Computed values

LAK on r2SCAN geometries gives a Zn atom (bonded to 4 O at 1.92 to 2.10 Å) in a-InZnO (In:Zn = 1:5) (defect-free, quenched sample 4) (remark: such values missed their lab check; a learned potential made the glass; the sign means little, as η is near 1) a quadrupole coupling C_Q of ⁶⁷Zn of 21.2 MHz.
r²SCAN predicts that a Zn atom (bonded to 4 O; 3.92 Å from the defect) at an O vacancy (charge 0; the missing O was bonded to 2 In and 1 Ga; nearest metals Zn at 1.5 Å, Ga at 1.8 Å, In at 2.2 Å, In at 2.4 Å and In at 3.7 Å) in amorphous In-Ga-Zn oxide (In:Ga:Zn = 1:2:1) (remark: such values missed their lab check; a learned potential made the glass) has a quadrupole coupling C_Q of ⁶⁷Zn of 16.8 MHz and a field-gradient asymmetry η of 0.48.
r²SCAN predicts that a Zn atom (bonded to 5 O; 2.13 Å from the defect) at an O vacancy (charge +2; the missing O was bonded to 3 In and 1 Zn; nearest metals Zn at 2.1 Å, In at 2.4 Å, In at 2.5 Å, In at 2.6 Å and In at 3.1 Å) in amorphous In-Zn oxide (In:Zn = 5:1) (remark: such values missed their lab check; a learned potential made the glass) has a quadrupole coupling C_Q of ⁶⁷Zn of -37.3 MHz and a field-gradient asymmetry η of 0.59.
LAK on r2SCAN geometries predicts that a Zn atom (bonded to 4 O; 2.48 Å from the defect) at interstitial H (charge +1; as a hydroxyl; nearest metals Zn at 2.4 Å, Zn at 2.4 Å, Zn at 2.5 Å, Zn at 2.5 Å and Zn at 2.7 Å) in amorphous Ga-Zn oxide (Ga:Zn = 1:5) (remark: such values missed their lab check; a learned potential made the glass) has a quadrupole coupling C_Q of ⁶⁷Zn of 20.1 MHz.
LAK on r2SCAN geometries predicts that a Zn atom (bonded to 4 O; to 5 O without the defect; 2.56 Å from the defect) at an O vacancy (charge +2; the missing O was bonded to 1 In, 1 Ga and 2 Zn; nearest metals Zn at 2.6 Å, In at 2.6 Å, Ga at 2.7 Å, Zn at 2.8 Å and Ga at 3.2 Å) in non-crystalline In–Ga–Zn oxide with [In]:[Ga]:[Zn] = 1:1:4 (remark: such values missed their lab check; a learned potential made the glass) has a quadrupole coupling C_Q of ⁶⁷Zn of 29.3 MHz.
r²SCAN gives a Zn atom (bonded to 4 O; 3.39 Å from the defect) at an O vacancy (charge +2; the missing O was bonded to 1 In and 2 Zn; nearest metals Zn at 2.0 Å, Zn at 2.1 Å, In at 2.2 Å, Zn at 3.4 Å and Zn at 3.6 Å) in a-InZnO (In:Zn = 1:1) (remark: such values missed their lab check; a learned potential made the glass) a quadrupole coupling C_Q of ⁶⁷Zn of -27.3 MHz and a field-gradient asymmetry η of 0.31.
LAK on r2SCAN geometries gives a Zn atom (bonded to 4 O; 3.70 Å from the defect) at an O vacancy holding two H (charge 0; as two H on metals; the missing O was bonded to 1 In, 1 Ga and 1 Zn; nearest metals Ga at 1.8 Å, Zn at 1.9 Å, In at 2.2 Å, Ga at 3.2 Å and Ga at 3.5 Å) in non-crystalline In–Ga–Zn oxide with [In]:[Ga]:[Zn] = 3:2:1 (remark: such values missed their lab check; a learned potential made the glass) a quadrupole coupling C_Q of ⁶⁷Zn of -19.4 MHz.
LAK on r2SCAN geometries gives a Zn atom (bonded to 4 O at 1.93 to 2.08 Å) in a-GaZnO (Ga:Zn = 1:2) (defect-free, quenched sample 6) (remark: such values missed their lab check; a learned potential made the glass) a quadrupole coupling C_Q of ⁶⁷Zn of 25.0 MHz.
r²SCAN predicts that a Zn atom (bonded to 3 O; 1.15 Å from the defect) at an O vacancy (charge 0; the missing O was bonded to 4 Zn; nearest metals Zn at 1.2 Å, Zn at 1.5 Å, Zn at 2.6 Å, Zn at 3.0 Å and Zn at 3.0 Å) in a-InZnO (In:Zn = 1:3) (remark: such values missed their lab check; a learned potential made the glass; it may ionize in a larger cell; includes a lasting rearrangement of the glass) has a quadrupole coupling C_Q of ⁶⁷Zn of -14.3 MHz and a field-gradient asymmetry η of 0.38.
LAK on r2SCAN geometries predicts that a Zn atom (bonded to 4 O; 3.26 Å from the defect) at an O vacancy (charge +2; the missing O was bonded to 1 In, 1 Ga and 2 Zn; nearest metals Zn at 1.5 Å, Ga at 2.3 Å, In at 2.4 Å, Ga at 3.2 Å and Zn at 3.3 Å) in low-density a-InGaZnO4 (ρ = 5.53 g/cm³) (remark: such values missed their lab check; a learned potential made the glass; the sign means little, as η is near 1) has a quadrupole coupling C_Q of ⁶⁷Zn of 16.9 MHz.
LAK on r2SCAN geometries predicts that a Zn atom (bonded to 3 O; to 4 O without the defect; 2.29 Å from the defect) at an O vacancy holding one H (charge -1; as H on metal; the missing O was bonded to 2 In and 2 Zn; nearest metals Zn at 1.9 Å, In at 2.2 Å, In at 2.3 Å, Zn at 2.3 Å and Zn at 3.0 Å) in non-crystalline In–Ga–Zn oxide with [In]:[Ga]:[Zn] = 3:1:1 (remark: such values missed their lab check; a learned potential made the glass; it may ionize in a larger cell; metals trap two of the electrons, and in HSE06 such forms are almost never as stable as charge +1) has a quadrupole coupling C_Q of ⁶⁷Zn of 45.6 MHz.
HSE06 on r2SCAN geometries predicts that a Zn atom (bonded to 5 O; 2.61 Å from the defect) at an O vacancy holding two H (charge +2; as one H on metal and a hydroxyl; the missing O was bonded to 3 In and 1 Zn; nearest metals In at 2.0 Å, Zn at 2.3 Å, In at 2.4 Å, In at 2.8 Å and Zn at 2.8 Å) in non-crystalline In–Ga–Zn oxide with [In]:[Ga]:[Zn] = 2:1:3 (remark: such values missed their lab check; a learned potential made the glass) has a quadrupole coupling C_Q of ⁶⁷Zn of 13.8 MHz.
HSE06 on r2SCAN geometries gives a Zn atom (bonded to 5 O; 3.94 Å from the defect) at an O vacancy holding one H (charge -1; as H on metal; the missing O was bonded to 2 Ga and 1 Zn; nearest metals Ga at 1.6 Å, Zn at 1.7 Å, Ga at 1.9 Å, Ga at 2.9 Å and Zn at 3.4 Å) in non-crystalline In–Ga–Zn oxide with [In]:[Ga]:[Zn] = 1:3:2 (remark: such values missed their lab check; a learned potential made the glass; it may ionize in a larger cell; metals trap two of the electrons, and in HSE06 such forms are almost never as stable as charge +1) a quadrupole coupling C_Q of ⁶⁷Zn of -14.0 MHz.
r²SCAN predicts that a Zn atom (bonded to 5 O; 3.50 Å from the defect) at an O vacancy (charge +2; the missing O was bonded to 1 Ga and 3 Zn; nearest metals Ga at 2.1 Å, Zn at 2.7 Å, Zn at 2.8 Å, Zn at 2.9 Å and Ga at 3.2 Å) in amorphous Ga-Zn oxide (Ga:Zn = 1:1) (remark: such values missed their lab check; a learned potential made the glass; includes a lasting rearrangement of the glass) has a quadrupole coupling C_Q of ⁶⁷Zn of 34.4 MHz and a field-gradient asymmetry η of 0.85.
HSE06 on r2SCAN geometries predicts that a Zn atom (bonded to 4 O; 3.91 Å from the defect) at interstitial H (charge +1; as a hydroxyl; nearest metals Zn at 2.4 Å, Ga at 2.4 Å, Ga at 2.6 Å, Zn at 2.6 Å and Ga at 2.8 Å) in amorphous Ga-Zn oxide (Ga:Zn = 2:1) (remark: such values missed their lab check; a learned potential made the glass; includes a lasting rearrangement of the glass) has a quadrupole coupling C_Q of ⁶⁷Zn of 25.4 MHz.
HSE06 on r2SCAN geometries predicts that a Zn atom (bonded to 4 O; 2.40 Å from the defect) at an O vacancy holding two H (charge +2; as one H on metal and a hydroxyl; the missing O was bonded to 3 In and 1 Zn; nearest metals Zn at 1.9 Å, In at 2.1 Å, In at 2.2 Å, Ga at 3.7 Å and In at 3.8 Å) in non-crystalline In–Ga–Zn oxide with [In]:[Ga]:[Zn] = 2:1:2 (remark: such values missed their lab check; a learned potential made the glass; the sign means little, as η is near 1) has a quadrupole coupling C_Q of ⁶⁷Zn of -4.7 MHz.
r²SCAN predicts that a Zn atom (bonded to 4 O; 3.53 Å from the defect) at an O vacancy with one H 2.7 Å away (charge -1; as H on metal; the missing O was bonded to 2 In and 2 Zn; the metals nearest to the vacant site are In at 1.7 Å, Zn at 1.9 Å, In at 2.0 Å, Zn at 2.7 Å and Ga at 3.6 Å) in non-crystalline In–Ga–Zn oxide with [In]:[Ga]:[Zn] = 5:1:6 (remark: such values missed their lab check; a learned potential made the glass; it may ionize in a larger cell; metals trap two of the electrons, and in HSE06 such forms are almost never as stable as charge +1; the sign means little, as η is near 1) has a quadrupole coupling C_Q of ⁶⁷Zn of 26.2 MHz and a field-gradient asymmetry η of 0.95.
r²SCAN predicts that a Zn atom (bonded to 5 O; 3.98 Å from the defect) at an O vacancy (charge 0; the missing O was bonded to 2 In and 2 Zn; nearest metals Zn at 1.5 Å, In at 1.9 Å, In at 2.0 Å, Zn at 2.9 Å and Zn at 3.5 Å) in non-crystalline In–Ga–Zn oxide with [In]:[Ga]:[Zn] = 5:1:3 (remark: such values missed their lab check; a learned potential made the glass; the structure isn't a minimum in HSE06) has a quadrupole coupling C_Q of ⁶⁷Zn of -16.5 MHz and a field-gradient asymmetry η of 0.37.
r²SCAN gives a Zn atom (bonded to 5 O; 3.22 Å from the defect) at interstitial H (charge -1; as a hydroxyl; nearest metals Ga at 2.2 Å, Zn at 2.3 Å, In at 2.4 Å, In at 3.0 Å and In at 3.0 Å) in amorphous In-Ga-Zn oxide (In:Ga:Zn = 2:1:1) (remark: such values missed their lab check; a learned potential made the glass; it may ionize in a larger cell; metals trap two of the electrons, and in HSE06 such forms are almost never as stable as charge +1) a quadrupole coupling C_Q of ⁶⁷Zn of 26.7 MHz and a field-gradient asymmetry η of 0.72.
HSE06 on r2SCAN geometries gives a Zn atom (bonded to 3 O; to 4 O without the defect; 1.78 Å from the defect) at an O vacancy (charge 0; the missing O was bonded to 1 Ga and 3 Zn; nearest metals Ga at 1.6 Å, Zn at 1.7 Å, Zn at 1.8 Å, Zn at 2.7 Å and Zn at 3.0 Å) in non-crystalline In–Ga–Zn oxide with [In]:[Ga]:[Zn] = 1:3:6 (remark: such values missed their lab check; a learned potential made the glass) a quadrupole coupling C_Q of ⁶⁷Zn of -21.2 MHz.
HSE06 on r2SCAN geometries gives a Zn atom (bonded to 4 O; 3.99 Å from the defect) (the lower in coupling of 2 such) at interstitial H (charge -1; as H on metal; nearest metals Ga at 1.6 Å, In at 2.2 Å, Zn at 2.6 Å, Zn at 2.7 Å and Ga at 3.6 Å) in non-crystalline In–Ga–Zn oxide with [In]:[Ga]:[Zn] = 1:1:2 (remark: such values missed their lab check; a learned potential made the glass; usually not the lowest form at this charge; includes a lasting rearrangement of the glass) a quadrupole coupling C_Q of ⁶⁷Zn of -20.6 MHz.
HSE06 on r2SCAN geometries predicts that a Zn atom (bonded to 3 O and 1 H; to 5 O without the defect; 1.67 Å from the defect) at an O vacancy holding one H (charge -1; as H on metal; the missing O was bonded to 1 In, 2 Ga and 1 Zn; nearest metals Ga at 1.7 Å, Zn at 2.1 Å, In at 2.3 Å, Ga at 2.6 Å and Ga at 3.4 Å) in non-crystalline In–Ga–Zn oxide with [In]:[Ga]:[Zn] = 1:4:1 (remark: such values missed their lab check; a learned potential made the glass; metals trap two of the electrons, and in HSE06 such forms are almost never as stable as charge +1; includes a lasting rearrangement of the glass) has a quadrupole coupling C_Q of ⁶⁷Zn of 26.0 MHz.
HSE06 on r2SCAN geometries predicts that a Zn atom (bonded to 4 O; 2.56 Å from the defect) at interstitial H (charge -1; as H on metal; nearest metals Ga at 1.9 Å, Ga at 2.0 Å, In at 2.0 Å, Zn at 2.6 Å and In at 3.3 Å) in amorphous In-Ga-Zn oxide (In:Ga:Zn = 2:3:1) (remark: such values missed their lab check; a learned potential made the glass; usually not the lowest form at this charge) has a quadrupole coupling C_Q of ⁶⁷Zn of 23.2 MHz.
LAK on r2SCAN geometries predicts that a Zn atom (bonded to 4 O at 1.96 to 2.01 Å) (the lower in coupling of 2 such) in a-InZnO (In:Zn = 1:2) (defect-free, quenched sample 6) (remark: such values missed their lab check; a learned potential made the glass) has a quadrupole coupling C_Q of ⁶⁷Zn of -10.5 MHz.